Simulation summary

Formula, Case, Theory, Remark, Initial-state contribution to the O 1s binding energy shift from the average over O atoms in the defect-free film [eV], Initial-state O 1s core-level binding energy shift relative to the same atom in the defect-free structure [eV]
amorphous InGaZnO4 cooled from the melt at 3 K/ps, "O atom (bonded to 1 In and 2 Ga; 3.27 Å from the defect) at interstitial H (charge +1; as a hydroxyl; nearest metals Zn at 2.3 Å, In at 2.7 Å, In at 2.7 Å, In at 2.8 Å and Zn at 3.0 Å)", r²SCAN, "not checked against measurements; a learned potential made the glass; without the cell's charged background, about 0.2 eV higher per unit of positive charge; with the core hole its sign may differ", 0.10, -0.01